First-principles data

compound & system & functional & remark & result \\
\hline
reaction I2* → 2 I* on Si-terminated MnP-type RhSi(011) (axes b < a < c) precovered with 8.8 Cl per nm² & supercell area of 1.58 nm² & optB88-vdW//rev-vdW-DF2 & the same calculation in rev-vdW-DF2 missed its lab check on clean surfaces' barriers; the saddle has no imaginary mode on a rigid slab; any barrier to entering the layer is left out & saddle-point energy with respect to the gaseous reactant -0.11 eV \\
reaction Rh(acac)(CO)2* → Rh(acac)(CO)* + CO* on Rh(211) precovered with 7.3 CO per nm² & 1.78 nm² cell, acac: acetylacetonate & RPBE//rev-vdW-DF2 & - & saddle-point energy with respect to the gaseous reactant 1.58 eV \\
reaction Ni(CH2CHCH2)(Cp)* → Ni(cyclo[CCHCHCHCH])(CH2CHCH2)* + H* on Ni/Si-terminated NiSi(111) precovered with 3.5 CH3 per nm² & supercell area of 1.16 nm² & r2SCAN+rVV10//rev-vdW-DF2 & the same calculation in rev-vdW-DF2 missed its lab check on clean surfaces' barriers; the barrier may be far too high, as the path may not begin at the reactant's lowest pose; the layer rearranges into a higher form than its reference, and a lower one may exist & saddle-point energy with respect to the gaseous reactant -0.05 eV \\
reaction Cu(dmap)2* → Cu(CH3N(CH3)CH2CH(CH2)O)(dmap)* + H* on Al-terminated θ-CuAl2(001) precovered with 16.4 H per nm² & 1.83 nm² cell, dmap: 1-dimethylamino-2-propoxide & rev-vdW-DF2 & this method missed its lab check on clean surfaces' barriers; the barrier may be far too high, as the path may not begin at the reactant's lowest pose; the surface itself rearranges; the layer rearranges into a higher form than its reference, and a lower one may exist; may include a further rebuilding of the surface & saddle-point energy with respect to the gaseous reactant -0.18 eV; ETS(covered) − ETS(clean), both relative to the gas phase 2.81 eV \\
CH₃CCH* → CH₃CC* + H* on Al/Ni-terminated NiAl(110) with 5.3 preadsorbed Al(CH₃) per nm² & supercell area of 0.94 nm² & optB88-vdW//rev-vdW-DF2 & the same calculation in rev-vdW-DF2 missed its lab check on clean surfaces' barriers; the layer rearranges into a higher form than its reference, and a lower one may exist; any barrier to entering the layer is left out & saddle-point energy with respect to the gaseous reactant 0.05 eV \\
splitting of AlH₃(N(CH₃)₃)* into AlH₃* and N(CH₃)₃* on the Ru(0001) surface precovered with 11.8 F per nm² & supercell area of 1.02 nm² & r2SCAN+rVV10//rev-vdW-DF2 & the same calculation in rev-vdW-DF2 missed its lab check on clean surfaces' barriers; any barrier to entering the layer is left out; only an estimate, as no saddle converged & saddle-point energy with respect to the gaseous reactant -1.32 eV \\
HCOOH* → COOH* + H* step on iridium(111) carrying 2.5 preadsorbed N,N'-dimethylacetamidinate (Me-amd) ligands per nm² & 1.61 nm² cell, Me-amd: N,N'-dimethylacetamidinate & optB88-vdW//rev-vdW-DF2 & the same calculation in rev-vdW-DF2 missed its lab check on clean surfaces' barriers; any barrier to entering the layer is left out & saddle-point energy with respect to the gaseous reactant -0.20 eV \\
elementary step (CH₃)₂NNH₂* → CH₃N(CH₂)NH₂* + H* on C₆H₆-covered Mo(110) with 1.7 preadsorbed C₆H₆ per nm² & supercell area of 1.75 nm² & rev-vdW-DF2 & this method missed its lab check on clean surfaces' barriers; any barrier to entering the layer is left out & saddle-point energy with respect to the gaseous reactant -1.00 eV \\
the reaction AlI3* → AlI2* + I* on Al/Sc-terminated Al3Sc(111) precovered with 2.5 Me-amd per nm² & 2.03 nm² cell, Me-amd: N,N'-dimethylacetamidinate & optB88-vdW//rev-vdW-DF2 & the same calculation in rev-vdW-DF2 missed its lab check on clean surfaces' barriers & saddle-point energy with respect to the gaseous reactant -1.98 eV \\
dissociation of WOCl₄* into WCl₄* and O* on the Si-terminated (112) surface of tetragonal WSi₂ precovered with 12.1 O atoms/nm² & supercell area of 1.24 nm² & optB88-vdW//rev-vdW-DF2 & the same calculation in rev-vdW-DF2 missed its lab check on clean surfaces' barriers; the barrier may be far too high, as the path may not begin at the reactant's lowest pose; the surface itself rearranges; the layer rearranges into a higher form than its reference, and a lower one may exist; may include a further rebuilding of the surface & saddle-point energy with respect to the gaseous reactant 0.67 eV \\
the reaction SiBr3N(CH3)2* → N(CH3)2* + SiBr3* on Si-terminated HfSi(210) (axes b < c < a) & - & RPBE//rev-vdW-DF2 & the path may rise further; a lower path, on which other bonds change too, may exist; only an estimate, as no saddle converged & saddle-point energy with respect to the gaseous reactant 0.98 eV \\
elementary step SiH₃Cl* → SiH₂Cl* + H* on the Si termination of CoSi₂(111) at 9.9 nm⁻² Cl precoverage & supercell area of 1.12 nm² & RPBE//rev-vdW-DF2 & the layer has a lower arrangement that the search missed; the surface itself rearranges; the layer rearranges into a higher form than its reference, and a lower one may exist; may include a further rebuilding of the surface; DFT didn't follow the whole path & saddle-point energy with respect to the gaseous reactant 2.31 eV \\